With r²SCAN, we obtain for Ag8Mg15Al8GeTe32 (space group I-4) a calculated energy band gap of 1.6 eV.
Calculations on ErPdAs (space group P63/mmc) with r²SCAN yield a formation energy per atom of -1.3 eV atom⁻¹.
Calculations on the CaRuO4(010) surface (space group Pbcn) with RPA, on RPBE's structures yield a H adsorption energy (RPA) of -0.92 eV.
With HSE06, we obtain for Ga2Se5 (space group C2/m) a calculated minimum vertical gap between the valence and conduction bands of 2.25 eV.
With r²SCAN, we obtain for K2ZrO3 (potassium metazirconate) (space group Pnma) an electron polaron level below the CBM of 1.01 eV, a self-trapping energy E_ST for electrons of 0.02 eV and an energy level below the CBM of an electron self-trapped on Zr of 1.01 eV.
With r²SCAN, we obtain for the Co3Al2Si(111) surface (space group P4/mmm) a surface energy per unit area of 2.3 J m⁻².
Calculations on Sc2GeO5 (space group C2/c) with HSE06 yield a net magnetization of 0.0 μ_B/atom.
With r²SCAN, we obtain for the Sr2NiGe3(010) surface (space group Fmmm) (spin-paired calculation) a surface energy per unit area of 1.1 J m⁻².